Calculated properties

At the transition-state theory on HSE06-D3(BJ)//r²SCAN+rVV10 level, the reaction O-Ti(OMe)3* + H2O → O-Ti(OH)(OMe)2* + MeOH (co-reactant's ligand exchange; following O-H* + Ti(OMe)4 → O-Ti(OMe)3* + MeOH; the grafted Ti is bonded to one O and one OH of the surface) on α-cristobalite SiO2(101) with 4.9 single silanols per nm² (1.63 nm² cell) (remark: r2SCAN+rVV10 missed its lab check on barriers; the products lie above the transition state) shows a log10(r/s⁻¹) per free site from the gas at 1 Torr and 300 °C of 4.9, a log10(r/s⁻¹) per free site from the gas at 1 Torr and 400 °C of 4.3, a log10 of the rate constant (s⁻¹) for reaction from the adsorbed state at 100 °C of 8.7, a log10 of the rate constant (s⁻¹) for reaction from the adsorbed state at 200 °C of 9.4, a log10 of the rate constant (s⁻¹) for reaction from the adsorbed state at 300 °C of 9.8 and a log10 of the rate constant (s⁻¹) for reaction from the adsorbed state at 400 °C of 10.1.